{"formula": "tetragonal triuranium silicide", "case": "biaxially strained by +1.2% in the (100) plane", "expt.": "unstrained U3Si (I4/mcm): band gap 0 eV (metallic, no gap)", "xc": "DFT-PBEsol", "theoretical band gap E_g [eV]": 0.00}
{"formula": "C₉H₇N₃OSe", "sg": "P1̄", "xc": "HSE06+D3", "theoretical band gap E_g [eV]": 2.99}
{"formula": "alpha-krypton difluoride", "case": "at 1.5 gigapascals", "xc": "PET-MAD-S 1.6+D3(BJ) (machine-learned potential)", "V/N [Å³ per atom]": 17.6}
{"formula": "Rb3FeH6", "sg": "Fm-3m", "xc": "DFT (LDA)", "Hill-averaged shear modulus G_H [GPa]": 16.86, "Young's modulus E in the Hill approximation [GPa]": 41.93, "c11 [GPa]": 58.48, "c12 [GPa]": 11.58, "c44 [GPa]": 13.49, "maximum site-projected spin moment [μB]": 1.026}
{"formula": "Mg₂CdSe₃", "sg": "C2/m", "xc": "DFT-r2SCAN", "theoretical direct band gap [eV]": 1.322}
{"formula": "CrRh4RuAl2", "sg": "P4/mmm", "xc": "DFT-PBEsol", "V/N [Å³ per atom]": 13.3}
{"formula": "Co₄In₃Ni₃", "sg": "P3m1", "xc": "DFT-r2SCAN", "near-Fermi-level density of states (DOS, window half-width ≈ 0.2 eV) [states/eV per atom]": 0.964, "DOS spin polarization near E_F [%]": -68.92, "maximum site-projected spin moment [μB]": 2.110}
{"formula": "AlScGe2O7", "sg": "C2", "xc": "DFT-HSE06", "theoretical band gap E_g [eV]": 5.86}
{"formula": "half-Heusler NiMnSb", "expt.": "saturation moment per atom 1.33 μB (C1_b half-Heusler)", "xc": "DFT (LDA)", "net magnetic moment μ [Bohr magnetons per atom]": 1.33}
{"formula": "Hf₂NbVO₈F₂", "sg": "Cm", "xc": "DFT-PBEsol", "remark": "doubtful: two programs disagree under PBEsol", "formation energy per atom [eV atom⁻¹]": -3.11}
{"formula": "TaFe₆Ga", "sg": "P4/mmm", "case": "+3% axial strain along [001] at fixed cross-section", "xc": "DFT-r2SCAN", "net magnetic moment μ [Bohr magnetons per atom]": 1.56}
{"formula": "indium fluoride (InF₃)", "sg": "R3̄c", "case": "biaxially strained by -0.75% in the (0001) plane", "expt.": "unstrained InF3 (R-3c): band gap 8.2 eV", "xc": "DFT-PBEsol", "theoretical direct band gap [eV]": 4.163}
{"formula": "Mg₃Y₂Co₂", "sg": "C2/m", "case": "biaxially strained by +4.5% in the (010) plane", "xc": "DFT-PBEsol", "V/N [Å³ per atom]": 20.7}
{"formula": "C₂₄H₁₆F₄I₂N₂", "sg": "P1̄", "xc": "MS-PBEl", "remark": "doubtful: the k-points may have missed a band edge, or a crossing of bands", "average electron effective mass [m_e]": 7.34}
{"formula": "C₉H₇As₃", "sg": "P1̄", "case": "at 4 gigapascals", "xc": "rVV10", "minimum optical phonon frequency ω_min at the Γ point (imaginary modes negative) [cm⁻¹]": 37.63}
{"formula": "RaCrS₂", "sg": "P4/nmm", "case": "biaxially strained by +3% in the (001) plane", "xc": "DFT-PBEsol", "cell parameter a [Å]": 4.735, "unit-cell edge length c [Å]": 9.005, "ρ_calc [g/cc]": 5.627, "mean NN distance [Å]": 2.586, "shortest bond length from Ra to its first coordination sphere [Å]": 3.151, "maximum distance from Ra to its first-shell neighbors [Å]": 3.912}
{"formula": "HgPb₄Se₄Te", "sg": "I4mm", "xc": "DFT-r2SCAN", "theoretical band gap E_g [eV]": 0.00}
{"formula": "Ge4SiC5", "sg": "R3m", "case": "at 8 GPa", "xc": "rev-vdW-DF2", "V/N [Å³ per atom]": 11.6}
{"formula": "RhCu₅", "sg": "P3̄m1", "xc": "DFT-r2SCAN", "formation energy per atom [eV atom⁻¹]": 0.03}
{"formula": "CoPtCu₆", "sg": "P6̄m2", "xc": "DFT-PBEsol", "V/N [Å³ per atom]": 11.8}
{"formula": "Cs2AgSiBr5Cl", "sg": "I4mm", "xc": "DFT-r2SCAN", "ρ_calc [g/cc]": 4.507, "mean NN distance [Å]": 2.797, "cell parameter a [Å]": 7.614, "unit-cell edge length c [Å]": 10.64, "mean Si-site bond distance (CN = 6) [Å]": 2.543}
{"formula": "TaW₃Se₈", "sg": "P6̄m2", "xc": "DFT (LDA)", "remark": "doubtful: it includes the strain energy of another functional's geometry", "formation energy per atom [eV atom⁻¹]": -0.65}
{"formula": "Ta₂Nb₃Au", "sg": "Cmmm", "xc": "DFT-r2SCAN", "V/N [Å³ per atom]": 17.8}
{"formula": "CaPdGa", "sg": "P2₁/c", "xc": "DFT-PBEsol", "mean Ga-site bond distance (CN = 4) [Å]": 2.557}